Mg$_{2}$BeS$_{2}$Se [#156], neutral Be vacancy ($\mathrm{V_{Be}}$), 24 atoms/cell
functional: DFT-PBE
remark: doubtful: the moment doesn't fit the electron count, so bands are partly filled on this k-mesh
computed largest spacing between adjacent energy levels near the Fermi level: 2.615 eV
computed electronic gap between occupied and empty levels: 0.000 eV

In4Se3S, Cd substituting for In (site 4 of 4) in a sheet, 25% Cd
functional: DFT-PBEsol
computed largest spacing between adjacent energy levels near the Fermi level: 1.115 eV
computed electronic gap between occupied and empty levels: 0.000 eV